Zr-Ta-Mo compound ZrTaMo4 (#65), +1.2% shear strain between [010] and [001] by r2SCAN meta-GGA => density of states within about 0.2 eV of the Fermi energy 0.512 states/eV per atom, ΔE vs. the undeformed cell 0.652 meV/atom, shear stress τ 0.992 GPa